First-principles data

r2SCAN+rVV10//rev-vdW-DF2 predicts that solid In2(mmp)2(Me)4 (2 formula units per primitive cell of the P21/c molecular crystal) (remark: the same calculation in rev-vdW-DF2 missed its lab check on differences between like compounds; melting and decomposition are ignored) has a log₁₀[p_vap(25 °C)/Pa] of -3.9, a log₁₀[p_vap(75 °C)/Pa] of -0.8, a log₁₀[p_vap(125 °C)/Pa] of 1.4, a log₁₀[p_vap(175 °C)/Pa] of 3.2 and a T_sub(P_vap = 1 Torr) of 416 K. PBEsol on r2SCAN geometries predicts that an additional rhodium atom in the amorphous Ga₂O₃ matrix (charge: +2, configurational average over supercells) (remark: not checked against measurements; a learned potential made the glass; may be too low, as a lower state was found) has a migration energy barrier to a distance of 10 Å, referenced to the lowest site of 3.09 eV.